DFT results

DFT-HSE06 run on BaCu₂Ga₅ (C2/m) finished: near-Fermi-level density of states (DOS, window half-width ≈ 0.4 eV) = 0.273 states/eV per atom